First-principles data

Compound, Case, Functional, H-Br distance (forming bond) [Å], H-Br Mayer bond order (forming bond)
TS of the protolysis TaBr5(g) + H2O2(g) → Ta(OOH)Br4(g) + HBr(g), reaction path with 2S+1 = 1, ωB97X-D3(BJ), 1.55, 0.71